DFT results

r2SCAN+rVV10 gives RbPbCl₃ (rubidium lead trichloride) (space group Pnma, No. 62) a modulus of rigidity of 7 GPa and a Young's modulus of elasticity of 20 GPa.
DFT (PBEsol) predicts that Ni12 Si3 Ta1 (space group Im3̄m, No. 229) has a compression modulus of 240 GPa.
DFT (r2SCAN) predicts that Ba2LaCeTi2N6 (space group P21) has a calculated density of 5.77 g/cm³, an energy relative to the most stable decomposition products of 6 meV per atom and an E_coh of 5.75 eV atom⁻¹.
DFT (r2SCAN) predicts that Al4 Ba1 Os4 (space group P4/nmm, No. 129) has a calculated density of 10.66 g/cm³, an energy relative to the most stable decomposition products of 182 meV per atom, an E_coh of 5.67 eV atom⁻¹ and an electronic density of states at the Fermi level N(EF) of 0.62 per eV per atom.
DFT (r2SCAN) gives Be2 S3 Se1 Zn2 (space group Pmn2₁, No. 31) a calculated density of 3.82 g/cm³, an energy relative to the most stable decomposition products of 57 meV per atom and an E_coh of 3.75 eV atom⁻¹.
DFT (r2SCAN) gives a (130)-oriented surface of P14 Pd1 Tb15 (space group I4/m, No. 87) a specific surface energy of 0.83 J m⁻².
SCAN predicts that Be4 Cd1 Po5 (space group I4̄, No. 82) has a calculated smallest valence-to-conduction band separation at the same k-point of 1.32 eV and a calculated energy gap including spin-orbit interaction of 0.56 eV.
hybrid DFT (HSE06) gives K2 P2 Si1 (space group Ibam, No. 72) a magnetization M of 0.00 μ_B/atom.
DFT (r2SCAN) gives the (110) surface of NbGaGe (space group Fdd2) an electron work function of 4.42 eV.
DD-r2SCANH with spin-orbit coupling gives Ge2 O6 Si1 (space group P4₂/mnm, No. 136) a calculated Eg of 6.20 eV.
DFT (r2SCAN) predicts that Bi1 Mg3 Pd2 Rh2 (space group P4/nmm, No. 129) has a modulus of rigidity of 22 GPa and a Young's modulus of elasticity of 58 GPa.
HSE06+D3 predicts that Cu2 Li1 S4 Sb1 (space group I4̄2m, No. 121) has a calculated Eg of 1.54 eV.
DFT (r2SCAN) gives Al₂TiO₅ (aluminium titanate) (space group Amm2, No. 38) a magnetization M of 0.00 μ_B/atom.
DFT (r2SCAN) gives Co2HfTe2 (space group P-3m1) a calculated density of 8.08 g/cm³, an E_coh of 4.37 eV atom⁻¹ and an electronic density of states at the Fermi level N(EF) of 0.351 per eV per atom.
r2SCAN+rVV10 gives AlSb (aluminum antimonide) (space group P4₂/mnm, No. 136) a magnetization M of 0.00 μ_B/atom.
r2SCAN+D4 predicts that LiOH (lithium hydroxide) (space group P4/nmm, No. 129) has a magnetization M of 0.00 μ_B/atom.